First-principles data

Compound  Symmetry  System  Method  Remark  Result
adsorbate-free Cu(111) surface  -  ordered monolayer of the carboxylic acid C9H18O2 (R-COOH → RCOO* + ½ H2, R = octyl), areal density 5.21 nm⁻², 2-molecule supercell  r²SCAN+rVV10 on rev-vdW-DF2 geometries  not checked against measurements  SAM formation energy per molecule vs the unfunctionalized surface and gas-phase precursor (negative if exothermic) -1.41 eV; work function of the bare surface 4.95 eV
freestanding 6-cation-layer (001) slab cleaved from bulk C2/m β-Ga2O3  -  indexed with a = 12.2 Å, b = 3.0 Å, c = 5.8 Å, no adsorbates  PBEsol on r²SCAN+rVV10 geometries  not checked against measurements  surface formation energy (mean of both faces) 1.42 J/m2; energy relative to the bulk β (C2/m) phase 274.6 meV per cation; absolute difference in E_vac between the top and bottom surfaces 0.00 eV
NbReSi  Ima2, No. 46  r2SCAN cell and atomic positions, with b > a > c  GGA-PBEsol  -  Sharvin conductance per unit area through the (111) plane 0.230 ×10¹⁵ S/m²
Pca21-phase ZrO2 doped with 6.25% Gd and 3.12% Ge (cation-site basis) and containing 1.56% compensating O vacancies (O-site basis)  -  stress-free, one Zr29Gd2GeO63 SQS, homogeneous ferroelectric reversal along the tetragonal-mediated path  HSE06 on r²SCAN+rVV10 geometries  4f levels left out  calculated bandgap (at the transition state) 5.19 eV